According to r2SCAN, PdAg4Au [C2/m] has a maximum ρλ over the transport axes of 13.2 ×10⁻¹⁶ Ω m².

According to r2SCAN, La2MgSn2 [P4/mbm] has a maximum ρλ over the transport axes of 41.4 ×10⁻¹⁶ Ω m².

At the r2SCAN level, SrPdCuZn [R3m, No. 160] shows a maximum ρλ over the transport axes of 31.2 ×10⁻¹⁶ Ω m².

According to r2SCAN, Y$_2$Ir$_5$B$_2$ [R$\bar{3}$m, No. 166] has a maximum ρλ over the transport axes of 41.7 ×10⁻¹⁶ Ω m².